DFT results

diamond cubic Si (Fd-3m), Al on Si's site next to Pt on Si's site, charge 0, spin 1/2, about C1 symmetry, nucleus: Si with 1 Pt at 2.34 Å and 3 Si at 2.34 to 2.39 Å, 4.02 Å from the atom with the most spin | PBEsol on HSE06 geometries (remark: the isotropic part lacks core polarization) | isotropic ²⁹Si hyperfine coupling a -21.2 MHz | axial ²⁹Si hyperfine coupling b (A∥ = a + 2b) -7.00 MHz